Computed values

formula  space group  functional  volume at 300 K with vibrations by PBEsol [Å³ per atom]
CaMgTl2  No. 225  PBEsol, at 300 K with vibrations  25.93